Q: What does HISS give for the (110) surface of Mo8Ru [I4/mmm] (13.2 Å film) (remark: doubtful: it includes the strain energy of another functional's geometry)?
A: The γ_surf is 3.6 J m-2.

Q: What does HISS give for FeCoHfSi2(100) surface [I-4m2, #119] (thickness t = 3.8 Å) (remark: doubtful: it includes the strain energy of another functional's geometry)?
A: The γ_surf is 1.7 J m-2.

Task: estimate the HSE06 result for Ag2Al(100) surface [C2/m, #12] (thickness t = 19.8 Å) (remark: doubtful: it includes the strain energy of another functional's geometry).
Answer: γ_surf 1.0 J m-2

Q: What does PBEsol give for Ag2Cu7(11-20) surface [R-3, #148] (thickness t = 6.8 Å)?
A: The γ_surf is 1.5 J m-2.